{"formula": "Cd1 Dy2 Te4", "sg": "Fd3̄m, cubic", "xc": "Boltzmann equation in r²SCAN+rVV10", "ratio of κL in the most conductive direction to that in the least conductive at room temperature (Boltzmann transport, r²SCAN)": 1.00, "minimum principal component of κph(300 K) from the BTE at the r²SCAN level [W/(m·K)]": 2.08, "mode-averaged phonon linewidth normalized by frequency at room temperature in r2SCAN with van der Waals corrections [%]": 2.1, "directionally averaged lattice thermal conductivity κL at room temperature from the r2SCAN phonon BTE [W/(m·K)]": 2.08}
{"formula": "Ag1 Sc1 Te3 Zn1", "sg": "R3m, rhombohedral", "xc": "r²SCAN", "total magnetic moment per atom [μB/atom]": 0.0}
{"formula": "N1 O1 P1", "sg": "I4₁/a, tetragonal", "xc": "r²SCAN, at 300 K with vibrations", "mean atomic volume at room temperature (r²SCAN, lattice vibrations included) [Å³/atom]": 16.41}
{"formula": "Al2 As4 Mg1 Si1", "sg": "I4̄2m, tetragonal", "xc": "r²SCAN", "enthalpy of formation [eV/atom]": -0.5}